{"compound": "β-Si3N4", "space_group": "P63/m", "system": "interstitial Fe, charge +2, spin 2, about Ci symmetry, nucleus: N with 3 Si at 1.76 to 1.78 Å and 1 Fe at 2.38 Å, 2.38 Å from the atom with the most spin, mean of 6 alike", "method": "r²SCAN on HSE06 geometries", "remark": "in a test radical the isotropic part was over 25% off the all-electron value", "isotropic ¹⁴N hfcc [MHz]": 3.05, "dipolar hyperfine coupling T of ¹⁴N (A∥ = A_iso + 2T) [MHz]": 0.92}